First-principles data

## La2ScZrO (P4/mmm)
r2SCAN results
normalized volume derivative of the magnetic moment, (V/M)(dM/dV): 2.68
modulus of hydrostatic compression: 63.1 GPa

## Ti2MnCoIr2Al2 (P-4m2)
r2SCAN results
ΔHf: -0.83 eV per atom

## C7H4INO4 (P21/c)
r2SCAN+rVV10 results
⟨V_Bader⟩(C): 9.3 Å3
⟨V_Bader⟩(H): 4.5 Å3
⟨V_Bader⟩(O): 16.6 Å3
⟨V_Bader⟩(N): 7.0 Å3
⟨V_Bader⟩(I): 42.5 Å3

## MnPtSnO₆ (No. 102)
r2SCAN+U results
magnitude of ms(Mn) with SOC: 2.63 Bohr magnetons

## HfPt₄Cu₃ (No. 139)
r2SCAN results
ε″ (interband, 3 eV): 18
ε″ (interband, 5 eV): 7.6

## Sr₂Pd₄Ga₃Sb (No. 115)
r2SCAN results
unscreened Drude plasma energy: 4.33 eV
lowest bare plasma energy over all polarisations: 2.74 eV
first (lowest) plasmon energy: 12.27 eV
−Re(ε)/Im(ε) at a wavelength of 633 nm: 1.1
solar absorptance of an opaque sample: 32 %
visible transmittance T_vis at a film thickness of 10 nm: 39 %

## Ba₂ScGaSe₅ (No. 36)
r2SCAN+rVV10 results
splitting of the top two valence bands: 0.00 eV

## V₄AuZnC₂ (No. 187)
r2SCAN results
ΔHf: -0.44 eV per atom

## Ta₅GaSn₂ (No. 140)
r2SCAN results
occupation n_5s per Sn atom: 1.2
centroid of the occupied Sn 5s PDOS (EF = 0): -8.76 eV
occupation n_5p per Sn atom: 2.9
centroid of the occupied Sn 5p PDOS (EF = 0): -3.79 eV

## CrFe2Ir9 (P4/mmm)
r2SCAN results
mean Bader charge on chromium atoms: 1.16 e
mean Bader charge on iron atoms: 0.90 e
mean Bader charge on iridium atoms: -0.33 e

## MnPdRhO₆ (No. 163)
r2SCAN results
Drude plasma energy ħΩ_p: 0.65 eV
√⟨v_F²⟩: 0.79 ×10⁵ m/s
ρλ: 101 ×10⁻¹⁶ Ω m²
spin polarisation of the current: 100 %

## YScBrCl₂ (No. 12)
r2SCAN+rVV10 results
shortest Sc–Cl distance: 2.62 Å
shortest Y–Cl distance: 2.68 Å
shortest Sc–Br distance: 2.78 Å

## Zr₂NiRh (No. 11)
r2SCAN results
average volume per atom: 17.4 Å³/atom

## BaCaPd₂In₂ (No. 164)
r2SCAN results
mean Bader charge on barium atoms: 1.27 e
mean Bader charge on calcium atoms: 1.35 e
mean Bader charge on palladium atoms: -1.16 e
mean Bader charge on indium atoms: -0.15 e

## RaYCuFeO5 (P4mm)
HSE06 results
maximum absolute site-projected moment within Fe spheres: 3.76 Bohr magnetons
maximum absolute site-projected moment within Cu spheres: 0.67 Bohr magnetons
maximum absolute site-projected moment within O spheres: 0.23 Bohr magnetons

## K2SrPbF8 (P2/m)
r2SCAN shifted to the HSE06 gap results
refractive index at 589 nm at 38° to the c axis: 1.51
refractive index at 589 nm in a direction 42° from the a axis: 1.54
refractive index n along [010] at λ = 589 nm: 1.54

## In2SnSbTe4 (P2/m)
r2SCAN+rVV10 results
calculated band gap: 0.00 eV

## Li₂CrZr₂S₆ (No. 12)
r2SCAN results
Cr-3d N(EF) per eV per Cr atom: 0.49
Zr-4d N(EF) per eV per Zr atom: 0.88
S-3p N(EF) per eV per S atom: 0.077

## C₁₁H₁₁IN₄O (No. 2)
r2SCAN+rVV10 results
shortest H–N distance: 1.01 Å
shortest C–H distance: 1.08 Å
shortest C–O distance: 1.22 Å
shortest C–N distance: 1.29 Å
nearest-neighbour C–C distance: 1.38 Å
nearest-neighbour N–N distance: 1.38 Å

## ZrMn5Ga7 (Imm2)
r2SCAN results
magnetization M: 0.00 μ_B/atom

## Na₂AcAlH₈ (No. 10)
r2SCAN results
band gap Eg neglecting spin-orbit coupling (r2SCAN): 1.88 eV

## RbNa₃Cu₂P₂ (No. 6)
r2SCAN results
ΔHf: -0.40 eV per atom

## EuAcPd4 (F-43m)
r2SCAN results
D(EF): 0.65 per eV per atom

## RuIrO₄ (No. 65)
r2SCAN results
real permittivity ε′ at 633 nm: -1.8
imaginary part of the dielectric constant at a wavelength of 633 nm: 6.2